Computed values

AgSbTe (Pnma), neutral antimony vacancy (V_Sb), Sb-rich | r2SCAN+rVV10 | energy of formation: 1.16 eV